Calculated properties

Task: estimate the r²SCAN result for EuTaO4 (C2/c).
Answer: principal EFG component V_zz at the Ta site -23.4 ×10²¹ V/m², quadrupole asymmetry parameter for tantalum 0.09, magnitude of the Ta quadrupole coupling constant 1795 MHz and highest nuclear quadrupole resonance frequency of tantalum 384 MHz

Task: estimate the r²SCAN+U result for Li₂CdPuCl₈ (lithium cadmium plutonium chloride) (P2/m).
Answer: principal EFG component V_zz at the Li site 0.081 ×10²¹ V/m², quadrupole asymmetry parameter for lithium 0.38, magnitude of the Li quadrupole coupling constant 0.078 MHz, highest nuclear quadrupole resonance frequency of lithium 0.040 MHz, principal EFG component V_zz at the Cd site -11.0 ×10²¹ V/m² and quadrupole asymmetry parameter for cadmium 0.24